According to DFT (r2SCAN), hexagonal Sc4ZnGeC2 (P-6m2) has a density of electronic states at ε_F of 0.25 per eV per atom.
At the DFT (r2SCAN) level, cubic TbMg3 (Fm-3m) shows a density of electronic states at ε_F of 0.45 per eV per atom.
At the DFT (r2SCAN) level, monoclinic Ni2Pd8Zn (C2/m) shows a density of electronic states at ε_F of 0.77 per eV per atom.
According to DFT (r2SCAN), tetragonal Zr4GaSb (P4/mcc) has a density of electronic states at ε_F of 0.51 per eV per atom.
According to DFT (r2SCAN), FePd4Cu3 (C2/m) has a density of electronic states at ε_F of 0.45 per eV per atom.
At the DFT (r2SCAN) level, orthorhombic Mg5Pd2 (Ibam) shows a density of electronic states at ε_F of 0.34 per eV per atom.
At the DFT (r2SCAN) level, tetragonal Nb2Ru5CuB2 (P4/mbm) shows a density of electronic states at ε_F of 0.66 per eV per atom.
According to r²SCAN+rVV10, CuSbTe3 (P21/m) has a density of electronic states at ε_F of 0.36 per eV per atom.
At the DFT (r2SCAN) level, orthorhombic SrZn2 (Imma) shows a density of electronic states at ε_F of 0.52 per eV per atom.
At the DFT (r2SCAN) level, La2Pt4Zn3Al (P-4m2) shows a density of electronic states at ε_F of 0.46 per eV per atom.
At the DFT (r2SCAN) level, tetragonal La5AuGe2 (I4/mcm) shows a density of electronic states at ε_F of 0.64 per eV per atom.
At the DFT (r2SCAN) level, hexagonal MnPd3Cu3 (P63/m) shows a density of electronic states at ε_F of 0.28 per eV per atom.
According to DFT (r2SCAN), orthorhombic VAlB4 (Immm) has a density of electronic states at ε_F of 0.21 per eV per atom.
At the DFT (r2SCAN) level, tetragonal Pt8As (I4/mmm) shows a density of electronic states at ε_F of 1.03 per eV per atom.
According to DFT (r2SCAN), Ac4Cu3GaO12 (Im-3m) has a density of electronic states at ε_F of 0.091 per eV per atom.
According to DFT (r2SCAN), monoclinic YNiAu (C2/m) has a density of electronic states at ε_F of 0.68 per eV per atom.